Formula, Case, Theory, Remark, ¹⁷O isotropic hyperfine coupling constant [MHz], Smallest-magnitude principal component of the oxygen-17 hyperfine interaction [MHz], Intermediate-magnitude ¹⁷O A-tensor principal component [MHz], ¹⁷O hyperfine principal value (largest in magnitude) [MHz]
low-density amorphous InGaZnO4 (5.24 g/cm³), "O atom (neighbours Ga at 1.86 Å (which has 3 O), Ga at 1.88 Å (4 O), In at 2.08 Å (5 O); 2.97 Å from the defect) at an O vacancy (charge +1; the missing O was bonded to 2 In and 1 Ga; nearest metals Ga at 1.8 Å, In at 2.3 Å, In at 2.4 Å, Ga at 3.2 Å and In at 3.4 Å)", HSE06 on r2SCAN geometries, not checked against measurements; a learned potential made the glass; this form is never the stable one in HSE06, -44.8, -36.2, -36.5, -61.8
amorphous Ga2O3, "O atom (neighbours Ga at 1.85 Å (which has 4 O), Ga at 1.97 Å (5 O), Ga at 1.99 Å (5 O); 1.47 Å from the defect) at an O vacancy (charge +1; the missing O was bonded to 3 Ga; nearest metals Ga at 1.7 Å, Ga at 2.1 Å, Ga at 2.4 Å, Ga at 3.2 Å and Ga at 3.4 Å)", r2SCAN meta-GGA, not checked against measurements; a learned potential made the glass; this form is never the stable one in HSE06, -107, -94.0, -95.0, -133
a-GaZnO (Ga:Zn = 1:2), "O atom (neighbours Zn at 1.98 Å (which has 4 O), Ga at 2.00 Å (3 O), Zn at 2.06 Å (4 O), Zn at 2.31 Å (4 O); 4.35 Å from the defect) at an O vacancy holding one H (charge 0; as H on metal; the missing O was bonded to 1 Ga and 3 Zn; nearest metals Zn at 1.7 Å, Zn at 1.9 Å, Zn at 2.3 Å, Ga at 2.7 Å and Zn at 3.3 Å)", HSE06 on r2SCAN geometries, not checked against measurements; a learned potential made the glass; this form is never the stable one in HSE06, -155, -137, -137, -192
amorphous oxide with a metal composition of In:Ga:Zn = 1:4:1, "O atom (neighbours Ga at 1.80 Å (which has 4 O), Ga at 1.83 Å (4 O), In at 2.32 Å (4 O); 2.3 Å from the defect) at an O vacancy (charge +1; the missing O was bonded to 1 In and 2 Ga; nearest metals In at 1.2 Å, Ga at 2.6 Å, Ga at 3.1 Å, Ga at 3.3 Å and Zn at 3.4 Å)", r2SCAN meta-GGA, not checked against measurements; a learned potential made the glass; this form is never the stable one in HSE06, -68.4, -58.4, -58.5, -88.2
amorphous oxide with a metal composition of In:Ga:Zn = 1:1:2, "O atom (neighbours Ga at 1.83 Å (which has 3 O), Zn at 2.01 Å (4 O), In at 2.23 Å (6 O), Zn at 2.50 Å (5 O); 2.92 Å from the defect) at an O vacancy (charge +1; the missing O was bonded to 1 Ga and 2 Zn; nearest metals Ga at 1.9 Å, Zn at 2.1 Å, Zn at 2.5 Å, Zn at 3.2 Å and Ga at 3.3 Å)", HSE06 on r2SCAN geometries, not checked against measurements; a learned potential made the glass; this form is never the stable one in HSE06, -39.6, -29.5, -29.9, -59.4
a-InGaO (In:Ga = 1:5), "O atom (neighbours Ga at 1.84 Å (which has 4 O), Ga at 1.92 Å (6 O), In at 2.14 Å (6 O); 2.31 Å from the defect) at interstitial H (charge 0; as H on metal; nearest metals Ga at 2.2 Å, In at 2.8 Å, Ga at 2.8 Å, Ga at 3.0 Å and Ga at 3.1 Å)", HSE06 on r2SCAN geometries, a learned potential made the glass; the structure isn't a minimum in HSE06; this form is never the stable one in HSE06, -28.1, -19.5, -19.5, -45.2
amorphous oxide with a metal composition of In:Ga:Zn = 2:1:2, "O atom (neighbours Ga at 1.88 Å (which has 4 O), Zn at 1.95 Å (3 O), Zn at 2.23 Å (4 O), In at 2.23 Å (6 O); 2.42 Å from the defect) at an O vacancy (charge +1; the missing O was bonded to 2 In and 2 Zn; nearest metals Zn at 1.8 Å, Zn at 1.9 Å, In at 2.2 Å, In at 2.6 Å and Ga at 3.3 Å)", HSE06 on r2SCAN geometries, not checked against measurements; a learned potential made the glass; it may ionize in a larger cell; this form is never the stable one in HSE06, -52.6, -44.7, -45.0, -68.2
amorphous oxide with a metal composition of In:Ga:Zn = 5:1:3, "O atom (neighbours Zn at 1.98 Å (which has 4 O), In at 2.18 Å (5 O), In at 2.23 Å (6 O), In at 2.29 Å (5 O); 2.73 Å from the defect) at an O vacancy holding one H (charge 0; as H on metal; the missing O was bonded to 2 In, 1 Ga and 1 Zn; nearest metals In at 2.0 Å, In at 2.0 Å, In at 2.6 Å, In at 3.3 Å and Ga at 3.5 Å)", HSE06 on r2SCAN geometries, not checked against measurements; a learned potential made the glass; the structure isn't a minimum in HSE06; it may ionize in a larger cell; this form is never the stable one in HSE06, -113, -102, -103, -134
amorphous oxide with a metal composition of In:Ga:Zn = 1:3:6, "O atom (neighbours Ga at 1.85 Å (which has 3 O), Zn at 2.02 Å (4 O), In at 2.18 Å (6 O); 3.07 Å from the defect) at an O vacancy (charge +1; the missing O was bonded to 1 In, 1 Ga and 2 Zn; nearest metals Ga at 1.9 Å, Zn at 2.0 Å, Zn at 2.3 Å, In at 2.8 Å and Ga at 3.5 Å)", r2SCAN meta-GGA, not checked against measurements; a learned potential made the glass; this form is never the stable one in HSE06, -40.8, -23.8, -24.1, -74.7
amorphous In-Ga-Zn oxide (In:Ga:Zn = 1:1:4), "O atom (neighbours Ga at 1.86 Å (which has 4 O), Zn at 2.06 Å (5 O), Zn at 2.07 Å (4 O), Zn at 2.08 Å (4 O); 2.87 Å from the defect) at an O vacancy (charge +1; the missing O was bonded to 3 Zn; nearest metals Zn at 1.9 Å, Zn at 1.9 Å, Zn at 2.5 Å, Zn at 3.0 Å and Zn at 3.0 Å)", r2SCAN meta-GGA, not checked against measurements; a learned potential made the glass; it may ionize in a larger cell; this form is never the stable one in HSE06, -44.6, -38.2, -38.3, -57.4
a-GaZnO (Ga:Zn = 5:1), "O atom (neighbours Ga at 1.97 Å (which has 5 O), Ga at 1.97 Å (5 O), Ga at 2.03 Å (4 O), Zn at 2.14 Å (5 O); 2.9 Å from the defect) at an O vacancy (charge +1; the missing O was bonded to 2 Ga and 2 Zn; nearest metals Ga at 2.0 Å, Ga at 2.1 Å, Zn at 2.5 Å, Zn at 2.7 Å and Ga at 3.1 Å)", LAK on r2SCAN geometries, not checked against measurements; a learned potential made the glass; this form is never the stable one in HSE06, -111, -100, -100, -133
amorphous In-Ga-Zn oxide (In:Ga:Zn = 2:1:3), "O atom (neighbours Ga at 1.81 Å (which has 3 O), Ga at 1.83 Å (4 O), In at 2.18 Å (6 O); 3.02 Å from the defect) at an O vacancy (charge +1; the missing O was bonded to 1 Ga and 3 Zn; nearest metals Ga at 1.8 Å, Zn at 1.9 Å, Zn at 2.4 Å, Zn at 2.4 Å and Zn at 3.3 Å)", LAK on r2SCAN geometries, not checked against measurements; a learned potential made the glass; it may ionize in a larger cell; this form is never the stable one in HSE06, -22.3, -12.3, -12.7, -42.0
a-GaZnO (Ga:Zn = 1:5), "O atom (neighbours Ga at 1.87 Å (which has 3 O), Zn at 2.00 Å (4 O), Zn at 2.04 Å (4 O), Zn at 2.36 Å (4 O); 2.7 Å from the defect) at an O vacancy holding one H (charge 0; as H on metal; the missing O was bonded to 1 Ga and 2 Zn; nearest metals Zn at 1.8 Å, Zn at 2.1 Å, Zn at 2.7 Å, Zn at 2.8 Å and Ga at 2.8 Å)", HSE06 on r2SCAN geometries, not checked against measurements; a learned potential made the glass; the structure isn't a minimum in HSE06; this form is never the stable one in HSE06, -85.0, -62.0, -63.0, -131
a-InZnO (In:Zn = 1:5), "O atom (neighbours Zn at 1.99 Å (which has 3 O), Zn at 2.12 Å (5 O), Zn at 2.15 Å (4 O), Zn at 2.21 Å (4 O), In at 2.25 Å (6 O); 2.54 Å from the defect) at an O vacancy (charge +1; the missing O was bonded to 4 Zn; nearest metals Zn at 1.8 Å, Zn at 1.9 Å, Zn at 2.0 Å, Zn at 2.5 Å and Zn at 3.2 Å)", r2SCAN meta-GGA, not checked against measurements; a learned potential made the glass; this form is never the stable one in HSE06, -23.7, -16.6, -16.8, -37.7
a-InZnO (In:Zn = 1:1), "O atom (neighbours Zn at 1.96 Å (which has 4 O), Zn at 2.08 Å (4 O), In at 2.19 Å (6 O), In at 2.30 Å (4 O); 3.78 Å from the defect) at an O vacancy (charge +1; the missing O was bonded to 1 In and 2 Zn; nearest metals Zn at 1.8 Å, In at 2.0 Å, Zn at 2.3 Å, Zn at 3.4 Å and Zn at 3.5 Å)", HSE06 on r2SCAN geometries, not checked against measurements; a learned potential made the glass; this form is never the stable one in HSE06, -31.8, -21.4, -21.6, -52.2
a-GaZnO (Ga:Zn = 1:1), "O atom (neighbours Ga at 1.82 Å (which has 3 O), Zn at 1.98 Å (4 O), Zn at 2.02 Å (5 O), Zn at 2.34 Å (5 O); 3.15 Å from the defect) at an O vacancy (charge +1; the missing O was bonded to 2 Ga and 1 Zn; nearest metals Ga at 1.8 Å, Zn at 2.2 Å, Ga at 2.9 Å, Zn at 2.9 Å and Ga at 3.2 Å)", r2SCAN meta-GGA, not checked against measurements; a learned potential made the glass; this form is never the stable one in HSE06, -43.7, -31.2, -31.5, -68.5
a-InGaO (In:Ga = 2:1), "O atom (neighbours Ga at 1.86 Å (which has 3 O), In at 2.09 Å (6 O), In at 2.29 Å (5 O), In at 2.37 Å (6 O); 2.78 Å from the defect) at an O vacancy (charge +1; the missing O was bonded to 1 In and 2 Ga; nearest metals Ga at 1.8 Å, Ga at 2.1 Å, In at 2.3 Å, In at 3.1 Å and In at 3.5 Å)", HSE06 on r2SCAN geometries, not checked against measurements; a learned potential made the glass; it may ionize in a larger cell; this form is never the stable one in HSE06, -49.6, -38.1, -38.6, -72.0
amorphous In2O3, "O atom (neighbours In at 2.08 Å (which has 4 O), In at 2.16 Å (4 O), In at 2.31 Å (7 O), In at 2.34 Å (5 O); 2.4 Å from the defect) at an O vacancy (charge +1; the missing O was bonded to 3 In; nearest metals In at 2.0 Å, In at 2.1 Å, In at 2.5 Å, In at 3.4 Å and In at 3.7 Å)", r2SCAN meta-GGA, not checked against measurements; a learned potential made the glass; this form is never the stable one in HSE06, -43.4, -31.7, -31.9, -66.7
amorphous In-Ga-Zn oxide (In:Ga:Zn = 3:2:1), "O atom (neighbours Zn at 1.93 Å (which has 4 O), Zn at 2.00 Å (4 O), In at 2.15 Å (6 O), In at 2.37 Å (6 O); H at 2.27 Å; 2.28 Å from the defect) at interstitial H (charge 0; as H on metal; nearest metals Zn at 1.7 Å, Ga at 2.5 Å, In at 2.8 Å, Ga at 2.9 Å and In at 2.9 Å)", LAK on r2SCAN geometries, a learned potential made the glass; this form is never the stable one in HSE06, -70.0, -31.0, -31.0, -149
amorphous oxide with a metal composition of In:Ga:Zn = 1:3:2, "O atom (neighbours Ga at 1.83 Å (which has 4 O), Ga at 1.86 Å (3 O), Zn at 1.99 Å (4 O); 3.2 Å from the defect) at an O vacancy holding one H (charge 0; as H on metal; the missing O was bonded to 3 Ga; nearest metals Ga at 1.8 Å, Ga at 1.8 Å, Ga at 2.0 Å, Ga at 3.5 Å and Zn at 3.5 Å)", r2SCAN meta-GGA, not checked against measurements; a learned potential made the glass; it may ionize in a larger cell; this form is never the stable one in HSE06, -69.5, -61.4, -61.7, -85.5
amorphous In-Ga-Zn oxide (In:Ga:Zn = 10:1:1), "O atom (neighbours In at 2.16 Å (which has 5 O), In at 2.17 Å (4 O), In at 2.20 Å (5 O), In at 2.28 Å (6 O); 2.92 Å from the defect) at an O vacancy (charge +1; the missing O was bonded to 3 In; nearest metals In at 2.0 Å, In at 2.2 Å, In at 2.3 Å, In at 3.1 Å and In at 3.6 Å)", r2SCAN meta-GGA, not checked against measurements; a learned potential made the glass; it may ionize in a larger cell; this form is never the stable one in HSE06, -59.4, -50.8, -50.9, -76.6
amorphous In-Ga-Zn oxide (In:Ga:Zn = 4:1:1), "O atom (neighbours Zn at 1.97 Å (which has 4 O), In at 2.09 Å (5 O), In at 2.09 Å (3 O); 3.5 Å from the defect) at an O vacancy holding one H (charge 0; as H on metal; the missing O was bonded to 1 In and 2 Ga; nearest metals In at 1.9 Å, Zn at 2.0 Å, In at 2.4 Å, In at 2.5 Å and Ga at 3.4 Å)", HSE06 on r2SCAN geometries, not checked against measurements; a learned potential made the glass; the structure isn't a minimum in HSE06; this form is never the stable one in HSE06, -36.1, -23.9, -24.2, -60.2
a-InZnO (In:Zn = 1:2), "O atom (neighbours Zn at 2.02 Å (which has 4 O), Zn at 2.03 Å (4 O), In at 2.08 Å (4 O), In at 2.29 Å (6 O); 5.34 Å from the defect) at an O vacancy (charge +1; the missing O was bonded to 2 In and 2 Zn; nearest metals Zn at 2.1 Å, Zn at 2.2 Å, In at 2.3 Å, In at 2.6 Å and Zn at 3.3 Å)", r2SCAN meta-GGA, not checked against measurements; a learned potential made the glass; it may ionize in a larger cell; this form is never the stable one in HSE06, -38.7, -28.8, -29.1, -58.3